| Compound | Symmetry | System | Functional | Remark | Result |
|---|---|---|---|---|---|
| L12 Pd3Sn | Pm-3m | biaxially strained by +3% in the (110) plane | HSE06 hybrid DFT | - | energy relative to the unstrained structure 22.63 meV/atom; mean in-plane stress σ_∥ (positive = tensile) 6.918 GPa |
| tetragonal CaPb2SnTe4 | P4/mmm | biaxially strained by +1.2% in the (001) plane | DFT-LDA | - | energy relative to the unstrained structure 3.742 meV/atom; mean in-plane stress σ_∥ (positive = tensile) 1.534 GPa |
| 3R-molybdenum diselenide | - | biaxially strained by +1.2% in the (0001) plane | GFN1-xTB (tight binding) | doubtful: it relaxed to a cell whose proportions differ from the given one's by over 8% | energy relative to the unstrained structure 2.824 meV/atom; mean in-plane stress σ_∥ (positive = tensile) 1.815 GPa |
| rhombohedral InGaPSb | R3m | uniaxially strained by +3.6% along [0001], zero transverse strain | PET-OMat-S (machine-learned potential) | - | energy relative to the unstrained structure 10.58 meV/atom; stress along the uniaxial loading direction (positive for tension) 3.218 GPa |
| orthorhombic RbO2Cl | Cmcm | strained +1.8% in shear between [001] and [100] | GGA-PBEsol | - | energy relative to the unstrained structure 0.102 meV/atom; τ_shear 0.084 GPa |
| Hf2TiZr6Ag3 | Cmmm | +3% biaxial strain in the (001) plane, other dimensions held | SevenNet-l3i5 (machine-learned potential) | - | energy relative to the unstrained structure 20.77 meV/atom; mean in-plane stress σ_∥ (positive = tensile) 4.881 GPa |
| tetragonal YScV2O8 | I-4 | biaxially strained by -0.75% in the (001) plane | MS-PBEl | - | energy relative to the unstrained structure 1.374 meV/atom; mean in-plane stress σ_∥ (positive = tensile) -2.170 GPa |
| rhombohedral KInC2O6 | R-3 | biaxially strained by +1.6% in the (0001) plane | DFT-LDA | - | energy relative to the unstrained structure 2.103 meV/atom; mean in-plane stress σ_∥ (positive = tensile) 1.800 GPa |
| trigonal HfRuI6 | P-31m | biaxially strained by -1.5% in the (0001) plane | r2SCAN+D3(BJ) | - | energy relative to the unstrained structure 1.347 meV/atom; mean in-plane stress σ_∥ (positive = tensile) -0.420 GPa |
| rhombohedral In3Ga2P4Sb | R3m | biaxially strained by +0.8% in the (0001) plane | HSE06 hybrid DFT | - | energy relative to the unstrained structure 1.374 meV/atom; mean in-plane stress σ_∥ (positive = tensile) 1.070 GPa |
| infinite-layer LaNiO2 | - | biaxially strained by -0.8% in the (001) plane | r2SCAN meta-GGA | doubtful | energy relative to the unstrained structure 1.809 meV/atom; mean in-plane stress σ_∥ (positive = tensile) -3.005 GPa |
| rhombohedral In3Al2AsSb4 | R3m | biaxially strained by -1% in the (10-10) plane | GGA-PBEsol | - | energy relative to the unstrained structure 1.656 meV/atom; mean in-plane stress σ_∥ (positive = tensile) -0.900 GPa |
| rhombohedral GaAlP2 | R-3m | biaxially strained by +2% in the (0001) plane | GFN1-xTB (tight binding) | - | energy relative to the unstrained structure 5.433 meV/atom; mean in-plane stress σ_∥ (positive = tensile) 1.649 GPa |
| tetragonal Al3PSb2 | I-4m2 | biaxially strained by -1% in the (110) plane | GGA-PBEsol | - | energy relative to the unstrained structure 1.565 meV/atom; mean in-plane stress σ_∥ (positive = tensile) -0.947 GPa |
| trigonal Sc2GeSb2Te7 | P-3m1 | biaxially strained by +1% in the (0001) plane | rVV10 | - | energy relative to the unstrained structure 1.414 meV/atom; mean in-plane stress σ_∥ (positive = tensile) 0.701 GPa |
| cubic zinc hexafluorotitanate | Fm-3m | biaxially strained by -1.5% in the (001) plane | MS-PBEl | - | energy relative to the unstrained structure 5.001 meV/atom; mean in-plane stress σ_∥ (positive = tensile) -3.497 GPa |
| hexagonal MgMoN2 | P63/mmc | biaxially strained by -3% in the (10-10) plane | r2SCAN meta-GGA | - | energy relative to the unstrained structure 35.43 meV/atom; mean in-plane stress σ_∥ (positive = tensile) -20.29 GPa |
| monoclinic ZnCdP4 | Pc | strained +4.5% in shear between [010] and [001] | PBEsol+D3(BJ) | - | energy relative to the unstrained structure 4.613 meV/atom; τ_shear 1.590 GPa |
| half-Heusler TiPtGe | - | uniaxially strained by +2% along [001], zero transverse strain | DFT-LDA | - | energy relative to the unstrained structure 4.753 meV/atom; stress along the uniaxial loading direction (positive for tension) 4.443 GPa |
| cubic Fr2BaSrF6 | Fm-3m | biaxially strained by -2% in the (111) plane | r2SCAN meta-GGA | doubtful: the cell may not be fully relaxed | energy relative to the unstrained structure 2.773 meV/atom; mean in-plane stress σ_∥ (positive = tensile) -0.930 GPa |
| cristobalite-type AlPO4 | I-4 | +2.25% uniaxial strain along [100], other dimensions held | DFT-LDA | - | energy relative to the unstrained structure 1.240 meV/atom; stress along the uniaxial loading direction (positive for tension) 1.298 GPa |
| 1T-platinum(IV) sulfide | - | strained +2.25% in shear between [1-100] and [0001] | MACE-MPA-0+D3(BJ) (machine-learned potential) | - | energy relative to the unstrained structure 0.405 meV/atom; τ_shear 0.302 GPa |
| hexagonal YHBrI | P63mc | uniaxial [0001] strain of +2% | rVV10 | - | energy relative to the unstrained structure 0.963 meV/atom; stress along the uniaxial loading direction (positive for tension) 0.603 GPa |
| GaAl2P2Sb | I-4m2 | +2% biaxial strain in the (001) plane | r2SCAN meta-GGA | - | energy relative to the unstrained structure 6.629 meV/atom; mean in-plane stress σ_∥ (positive = tensile) 2.265 GPa |
| trigonal Mg3ZnO4 | P3m1 | uniaxial [0001] strain of -1% | PET-MAD-S 1.6 (machine-learned potential) | - | energy relative to the unstrained structure 0.547 meV/atom; stress along the uniaxial loading direction (positive for tension) -1.528 GPa |
| Bi4SOSe2Cl4 | Cm | +1.5% uniaxial strain along [001] | r2SCAN+D3(BJ) | - | energy relative to the unstrained structure 0.369 meV/atom; stress along the uniaxial loading direction (positive for tension) 0.303 GPa |
| rhombohedral LaCuO3 | R-3c | uniaxially strained by +2.4% along [0001], zero transverse strain | PET-OMat-S (machine-learned potential) | - | energy relative to the unstrained structure 5.070 meV/atom; stress along the uniaxial loading direction (positive for tension) 5.563 GPa |
| tetragonal Pt2Cu5Ni | I4/mmm | biaxially strained by +2% in the (100) plane | HSEsol | - | energy relative to the unstrained structure 9.196 meV/atom; mean in-plane stress σ_∥ (positive = tensile) 6.058 GPa |
| orthorhombic Rb2PdS2 | Immm | uniaxial [100] strain of +1% | GGA-PBEsol | - | energy relative to the unstrained structure 0.724 meV/atom; stress along the uniaxial loading direction (positive for tension) 0.908 GPa |
| rhombohedral Mg2Cd3SeTe4 | R3m | biaxially strained by +2.4% in the (10-10) plane | r2SCAN+rVV10 | - | energy relative to the unstrained structure 7.041 meV/atom; mean in-plane stress σ_∥ (positive = tensile) 1.431 GPa |
| hexagonal ZnMoN2 | P63/mmc | +1% (0001) biaxial strain, out-of-plane dimension fixed | GGA-PBEsol | - | energy relative to the unstrained structure 3.607 meV/atom; mean in-plane stress σ_∥ (positive = tensile) 7.009 GPa |
| orthorhombic HfZr2Co3Zn3In3 | Imm2 | +1.5% (001) biaxial strain, out-of-plane dimension fixed | PET-MAD-S 1.6 (machine-learned potential) | - | energy relative to the unstrained structure 5.959 meV/atom; mean in-plane stress σ_∥ (positive = tensile) 3.817 GPa |